First-principles data

We ran rev-vdW-DF2 on the surface reaction (CH3)2NNH2(ads) → N(CH3)2(ads) + NH2(ads) on CO-covered Ru(0001) (9.8 CO per nm²) (1.02 nm² surface supercell) (remark: this method missed its lab check on clean surfaces' barriers; the layer rearranges into a higher form than its reference, and a lower one may exist; any barrier to entering the layer is left out) and found that its energy of the activated complex relative to the reactant in the gas phase is -0.45 eV.
We ran rev-vdW-DF2 on HI* dissociation into H* and I* on Br-covered Mo(110) (6.2 Br atoms nm⁻²) (1.12 nm² surface supercell) (remark: this method missed its lab check on clean surfaces' barriers; any barrier to entering the layer is left out; the saddle is mainly another motion than the bond's breaking) and found that its energy of the activated complex relative to the reactant in the gas phase is -0.51 eV.
We ran optB88-vdW//rev-vdW-DF2 on Ta(CH3)3Cl2* → Ta(CH3)3Cl* + Cl* on Al-terminated Al3Ta(110) with 7.2 Cl nm⁻² preadsorbed (1.4 nm² surface supercell) (remark: the same calculation in rev-vdW-DF2 missed its lab check on clean surfaces' barriers; the layer has a lower arrangement that the search missed; the barrier may be far too high, as the path may not begin at the reactant's lowest pose; the surface itself rearranges; counts from the reactant's rearranged layer; may include a further rebuilding of the surface; only an estimate, as no saddle converged) and found that its energy of the activated complex relative to the reactant in the gas phase is 0.91 eV.
We ran optB88-vdW//rev-vdW-DF2 on the surface reaction CH3CH2OH* → CH2CH2OH* + H* over Rh(111) at a Me-amd coverage of 2.5 per nm² (1.57 nm² cell, Me-amd: N,N'-dimethylacetamidinate) (remark: the same calculation in rev-vdW-DF2 missed its lab check on clean surfaces' barriers; any barrier to entering the layer is left out) and found that its energy of the activated complex relative to the reactant in the gas phase is 0.01 eV.
We ran optB88-vdW//rev-vdW-DF2 on the decomposition of WOCl4* to WOCl3* + Cl* over silicon-terminated tetragonal WSi2(112) with preadsorbed oxygen (12.1 atoms/nm²) (1.24 nm² surface supercell) (remark: the same calculation in rev-vdW-DF2 missed its lab check on clean surfaces' barriers; the barrier may be far too high, as the path may not begin at the reactant's lowest pose; the surface itself rearranges; the layer rearranges into a higher form than its reference, and a lower one may exist; may include a further rebuilding of the surface; a lower path, on which other bonds change too, may exist) and found that its energy of the activated complex relative to the reactant in the gas phase is 0.10 eV.
We ran optB88-vdW//rev-vdW-DF2 on the reaction Al(CH3)3* → Al(CH3)2* + CH3* on Al/Ni-terminated NiAl(110) precovered with 2.4 dmap per nm² (1.64 nm² cell, dmap: 1-dimethylamino-2-propoxide) (remark: the same calculation in rev-vdW-DF2 missed its lab check on clean surfaces' barriers; the layer has a lower arrangement that the search missed; the saddle has no imaginary mode on a rigid slab; any barrier to entering the layer is left out) and found that its energy of the activated complex relative to the reactant in the gas phase is -0.27 eV.
We ran optB88-vdW//rev-vdW-DF2 on the reaction Co(CO)3(NO)* → Co(CO)2(NO)* + CO* on Co/Si-terminated CoSi(100) precovered with 20.5 Co per nm² (1.17 nm² cell) (remark: the same calculation in rev-vdW-DF2 missed its lab check on clean surfaces' barriers) and found that its energy of the activated complex relative to the reactant in the gas phase is -3.54 eV.
When the loss of one H atom from adsorbed Ir(CH2CHCH2)3 to the Ir(211) surface, leaving Ir(CH2CHCH2)2(CH2CHCH)* and H*, at a NH precoverage of 7.7 per nm² (1.82 nm² surface supercell) is calculated with RPBE//rev-vdW-DF2 (remark: the layer rearranges into a higher form than its reference, and a lower one may exist), the energy of the activated complex relative to the reactant in the gas phase is 2.14 eV and the TS energy shift, covered minus clean surface, gas-referenced is 4.83 eV.
We ran r2SCAN+rVV10//rev-vdW-DF2 on the reaction HF* → F* + H* on Si-terminated MnP-type RhSi(011) (axes b < a < c) precovered with 17.7 F per nm² (1.58 nm² surface supercell) (remark: the same calculation in rev-vdW-DF2 missed its lab check on clean surfaces' barriers; the layer has a lower arrangement that the search missed; the surface itself rearranges; the layer rearranges into a lower form than its reference; may include a further rebuilding of the surface; only an estimate, as no saddle converged; a reactant or product has no intact minimum) and found that its energy of the activated complex relative to the reactant in the gas phase is 0.74 eV.
We ran RPBE//rev-vdW-DF2 on the reaction Ni(CH2CHCH2)(Cp)* → Ni(cyclo[CCHCHCHCH])(CH2CHCH2)* + H* on Si-terminated NiSi2(111) precovered with 2.6 N(CH3)2 per nm² (1.15 nm² surface supercell) and found that its energy of the activated complex relative to the reactant in the gas phase is 2.18 eV and its TS energy shift, covered minus clean surface, gas-referenced is 1.45 eV.
We ran rev-vdW-DF2 on the reaction SiH3CH3* → SiH2CH3* + H* on Si-terminated Mo3Si(110) precovered with 7.4 CH3 per nm² (1.35 nm² cell) (remark: this method missed its lab check on clean surfaces' barriers; the layer has a lower arrangement that the search missed; the layer rearranges into a higher form than its reference, and a lower one may exist; any barrier to entering the layer is left out) and found that its energy of the activated complex relative to the reactant in the gas phase is -0.06 eV.
We ran rev-vdW-DF2 on the reaction Ru(dmbd)(CO)3* → Ru(CO)3* + dmbd* on Al-terminated RuAl(100) precovered with 1.9 CH3CH(CH2)CH3 per nm² (1.61 nm² cell, dmbd: 2,3-dimethylbutadiene) (remark: this method missed its lab check on clean surfaces' barriers; any barrier to entering the layer is left out; DFT didn't follow the whole path) and found that its energy of the activated complex relative to the reactant in the gas phase is -1.03 eV.
When the dissociation of MoBr4* into MoBr3* and Br* on the Si-terminated (112) surface of tetragonal MoSi2 precovered with 16.9 Si/nm² (1.24 nm² surface supercell) is calculated with r2SCAN+rVV10//rev-vdW-DF2 (remark: the same calculation in rev-vdW-DF2 missed its lab check on clean surfaces' barriers; the layer has a lower arrangement that the search missed; the saddle has no imaginary mode on a rigid slab; the surface itself rearranges; counts from the reactant's rearranged layer), the energy of the activated complex relative to the reactant in the gas phase is -3.01 eV.
We ran rev-vdW-DF2 on the reaction Co(Me-amd)2* → Co(CH3NC(CH2)NCH3)(Me-amd)* + H* on Si-terminated CoSi2(111) precovered with 8.1 Cl per nm² (1.49 nm² cell, Me-amd: N,N'-dimethylacetamidinate) (remark: this method missed its lab check on clean surfaces' barriers; the surface itself rearranges) and found that its energy of the activated complex relative to the reactant in the gas phase is 0.76 eV.
When AlCl3* → AlCl2* + Cl* on the Al-terminated Al3Ti(110) surface with 8.6 CH3/nm² preadsorbed (1.4 nm² surface supercell) is calculated with RPBE//rev-vdW-DF2 (remark: the layer has a lower arrangement that the search missed; the barrier may be far too high, as the path may not begin at the reactant's lowest pose; the surface itself rearranges; counts from the reactant's rearranged layer; the top may be too high, as its layer is in a higher form than the reactant's; the layer is metastable; only an estimate, as no saddle converged), the energy of the activated complex relative to the reactant in the gas phase is 3.50 eV.
We ran r2SCAN+rVV10//rev-vdW-DF2 on the reaction SiI3OC(CH3)(CHC(CH3)(O))* → SiI2OC(CH3)(CHC(CH3)(O))* + I* on Ni/Si-terminated NiSi(010) (axes b < a < c) (remark: the same calculation in rev-vdW-DF2 missed its lab check; the barrier may be too low, as DFT didn't follow the whole path; it probably has a faster way to split) and found that its energy of the activated complex relative to the reactant in the gas phase is -2.96 eV.
When the reaction Ti(CH3)2Cp2* → Ti(CH2)(CH3)Cp2* + H* on Si-terminated C54-TiSi2(111) precovered with 5.5 I per nm² (1.82 nm² surface supercell) is calculated with optB88-vdW//rev-vdW-DF2 (remark: the same calculation in rev-vdW-DF2 missed its lab check on clean surfaces' barriers; the layer rearranges into a higher form than its reference, and a lower one may exist), the energy of the activated complex relative to the reactant in the gas phase is 0.72 eV and the TS energy shift, covered minus clean surface, gas-referenced is 0.90 eV.
We ran optB88-vdW//rev-vdW-DF2 on the reaction Pt(CH2CHCH2)2* → Pt(CH2CHCH2)* + CH2CHCH2* on Si-terminated PtSi(011) (axes b < a < c) precovered with 5.7 I per nm² (1.58 nm² surface supercell) (remark: the same calculation in rev-vdW-DF2 missed its lab check on clean surfaces' barriers; the layer rearranges into a higher form than its reference, and a lower one may exist) and found that its energy of the activated complex relative to the reactant in the gas phase is -0.51 eV and its TS energy shift, covered minus clean surface, gas-referenced is 2.91 eV.
We ran RPBE//rev-vdW-DF2 on Al(CH3)3* dissociation into Al(CH3)2* and CH3* on Co(0001) (remark: it probably has a faster way to split; an earlier saddle may be higher; a reactant or product has no intact minimum; further bonds break past the saddle) and found that its energy of the activated complex relative to the reactant in the gas phase is 0.09 eV.
We ran rev-vdW-DF2 on SiH3CH3(ads) → CH3(ads) + SiH3(ads) on NbSi2(10-12) (Si termination, I precoverage 5.2 nm⁻²) (1.53 nm² surface supercell) (remark: this method missed its lab check on clean surfaces' barriers; the surface itself rearranges; the layer rearranges into a higher form than its reference, and a lower one may exist; a lower path, on which other bonds change too, may exist) and found that its energy of the activated complex relative to the reactant in the gas phase is 1.44 eV.
We ran r2SCAN+rVV10//rev-vdW-DF2 on the elementary step Si3H8(ads) → SiH3SiHSiH3(ads) + H(ads) on CsCl-structured RuSi(110) terminated by both Ru and Si, at CO precoverage of 6.2 nm⁻² (0.97 nm² surface supercell) (remark: the same calculation in rev-vdW-DF2 missed its lab check on clean surfaces' barriers; the barrier may be too high, as the path starts above the reactants' lowest state) and found that its energy of the activated complex relative to the reactant in the gas phase is -0.53 eV and its TS energy shift, covered minus clean surface, gas-referenced is 3.02 eV.